Within MACE-MPA-0 (machine-learned potential), LaIr3Ge2 (P6/mmm, hexagonal) (+1.5% strain applied along the [1-100] axis) is found to have a ΔE vs. the undeformed cell of 3.025 meV/atom and a uniaxial stress σ (positive in tension) of 3.581 GPa. Li2SrNb2O7 (I4/mmm, tetragonal) (-1.5% isotropic strain within the (001) plane) was studied in PBEsol, where its ΔE vs. the undeformed cell equals 5.901 meV/atom and its avg. in-plane stress (+ = tension) equals -5.268 GPa. Within PET-MAD-S 1.6 (machine-learned potential), beta-NaS (+3% isotropic strain within the (11-20) plane) is found to have a ΔE vs. the undeformed cell of 6.700 meV/atom and an avg. in-plane stress (+ = tension) of 1.536 GPa. Within non-SCC DFTB+LJ (tight binding), a sheet of MoS2 (in-plane εxx = εyy = +2.4%) is found to have a ΔE vs. the undeformed cell of 23.59 meV/atom and an average in-plane stress (tensile positive) of 4.901 N/m. Within LDA, Tl3AsSe2S (Cm, monoclinic) (+0.8% strain applied along the [001] axis) is found to have a ΔE vs. the undeformed cell of 0.142 meV/atom and a uniaxial stress σ (positive in tension) of 0.207 GPa. SrCaZrTiO6 (I-4, tetragonal) (+2% strain applied along the [100] axis) was studied in LDA, where its ΔE vs. the undeformed cell equals 3.235 meV/atom and its uniaxial stress σ (positive in tension) equals 4.306 GPa. Within r²SCAN, perovskite KMgH3 (+1.5% isotropic strain within the (001) plane) is found to have a ΔE vs. the undeformed cell of 1.204 meV/atom and an avg. in-plane stress (+ = tension) of 1.155 GPa. Cu2In2S3Se (C2, monoclinic) (-0.5% isotropic strain within the (001) plane) was studied in SevenNet-l3i5 (machine-learned potential), where its ΔE vs. the undeformed cell equals 0.275 meV/atom and its avg. in-plane stress (+ = tension) equals -0.388 GPa. Within PBEsol, Nb2AsP (Imm2) (+3% shear strain between [010] and [100]) is found to have a ΔE vs. the undeformed cell of 8.804 meV/atom and a σ_shear of 5.743 GPa. SiGe11 (P3m1, trigonal) (-0.75% strain applied along the [11-20] axis) was studied in PBE, where its ΔE vs. the undeformed cell equals 0.515 meV/atom and its uniaxial stress σ (positive in tension) equals -0.939 GPa. MnFeTe2 (P-3m1, trigonal) (+1% strain applied along the [0001] axis) was studied in CHGNet 0.3.0 (machine-learned potential), where its ΔE vs. the undeformed cell equals 0.427 meV/atom and its uniaxial stress σ (positive in tension) equals 0.572 GPa. Within PET-OMat-S (machine-learned potential), Ce3In (Pm-3m, cubic) (-0.75% isotropic strain within the (110) plane) is found to have a ΔE vs. the undeformed cell of 0.914 meV/atom and an avg. in-plane stress (+ = tension) of -0.708 GPa. Within PET-MAD-S 1.6 (machine-learned potential), PbBaZr2O6 (P4/mmm) (-1% uniaxial strain along [100]) is found to have a ΔE vs. the undeformed cell of 1.344 meV/atom and a uniaxial stress σ (positive in tension) of -2.972 GPa. Within PET-OMAD-S (machine-learned potential), Sr2N (R-3m, rhombohedral) (+0.5% strain applied along the [0001] axis) is found to have a ΔE vs. the undeformed cell of 0.035 meV/atom and a uniaxial stress σ (positive in tension) of 0.088 GPa. Zr2GeSiS2 (P-4m2, tetragonal) (-0.8% isotropic strain within the (001) plane) was studied in BLYP, where its ΔE vs. the undeformed cell equals 1.802 meV/atom and its avg. in-plane stress (+ = tension) equals -1.897 GPa. Within PET-MAD-S 1.6 (machine-learned potential), Ag2CuSn (Pmn21) (-1.2% biaxial strain in the (001) plane) is found to have a ΔE vs. the undeformed cell of 1.439 meV/atom and an avg. in-plane stress (+ = tension) of -1.107 GPa. Within PET-MAD-S 1.6+D3(BJ) (machine-learned potential), Zn2NCl (P3m1, trigonal) (-1% isotropic strain within the (0001) plane) is found to have a ΔE vs. the undeformed cell of 2.283 meV/atom and an avg. in-plane stress (+ = tension) of -2.317 GPa. Within r²SCAN, CaSrTi2O6 (Pmm2) (+2.25% uniaxial strain along [100]) is found to have a ΔE vs. the undeformed cell of 4.654 meV/atom and a uniaxial stress σ (positive in tension) of 5.568 GPa. Within PET-OMAD-S (machine-learned potential), rubidium-intercalated graphite (RbC8) (-0.75% strain applied along the [010] axis) is found to have a ΔE vs. the undeformed cell of 1.428 meV/atom and a uniaxial stress σ (positive in tension) of -4.497 GPa. Within PET-OMAD-S (machine-learned potential), Ti2MoVSi4 (Pmm2, orthorhombic) (-3% isotropic strain within the (010) plane) is found to have a ΔE vs. the undeformed cell of 22.03 meV/atom and an avg. in-plane stress (+ = tension) of -9.129 GPa. antiperovskite Ca3PbO (Pm-3m) (-1% uniaxial strain along [110]) was studied in r2SCAN+rVV10, where its ΔE vs. the undeformed cell equals 0.802 meV/atom and its uniaxial stress σ (positive in tension) equals -1.239 GPa. GeSi3O8 (Immm, orthorhombic) ((010)-plane biaxial strain: +3%, cell clamped out of plane) was studied in rigid-ion Morse (force field), where its ΔE vs. the undeformed cell equals 33.43 meV/atom and its avg. in-plane stress (+ = tension) equals 19.25 GPa. Within PET-MAD-S 1.6 (machine-learned potential), Ge2Si (P3m1, trigonal) (-0.75% strain applied along the [11-20] axis) is found to have a ΔE vs. the undeformed cell of 0.525 meV/atom and a uniaxial stress σ (positive in tension) of -0.961 GPa. Within EAM (force field), Fe3Co2Ni (P4/mmm, tetragonal) (+1% isotropic strain within the (100) plane) is found to have a ΔE vs. the undeformed cell of 0.716 meV/atom and an avg. in-plane stress (+ = tension) of 1.025 GPa.